[r2SCAN+rVV10] In₄SbSe₃ [I4/mmm]: bulk elastic modulus = 61 GPa
[HSE06] BaV₈O₂₁ [P1̄]: computed band gap Eg = 2.52 eV
[DD-r2SCANH with spin-orbit coupling] TlAgS [Pnma]: DD-r²SCANH direct–fundamental gap difference Eg,dir − Eg = 0.00 eV
[r2SCAN] (011̄2)-oriented Sc₅Zr₃N₈ surface [R3̄m] (remark: on the Sc3ZrN4 side of (01−12), with the saddle 0.10 eV below the gas): dissociative adsorption barrier of gas-phase NH₃ (r2SCAN) = 0.00 eV
[the study of adsorption in HSE06 (starting from r2SCAN's structures)] HfZr5N6 [C2/m], (131) surface: O adsorption energy (HSE06) = -0.934 eV
[r2SCAN] SmAuPb [P6₃/mmc]: ΔHf = -0.67 eV/atom
[r2SCAN+rVV10] (201)-oriented AgTe₅ surface [Cmcm]: surface energy per unit area = 0.38 J/m2
[r2SCAN] sodium zinc orthosilicate [Pc], V_Zn⁰: net moment change per monovacancy (ΔM_vac) = 2 Bohr magnetons
[HSE06] Ho2Mn2O7 [Fd-3m] (remark: 4f levels left out): computed band gap Eg = 2.72 eV
[r2SCAN] (110)-oriented CuNiPdO₄ surface [Imma]: work function = 5.71 eV
[r2SCAN] Bi3SbO7 [P-1], (110) surface: surface energy per unit area = 0.40 J/m2
[r2SCAN] ZrTaB4 [P6/mmm]: ΔHf = -0.89 eV/atom